Sb at an W site in a-Ru46W28N26, avg. over sites by DFT (r2SCAN) (remark: a learned potential made the glass) -> Bader charge of Sb 0.84 e, QTAIM atomic volume of Sb 15.7 Å^3, magnetic moment on Sb 0 μB, nearest-neighbour distance from Sb 2.16 angstrom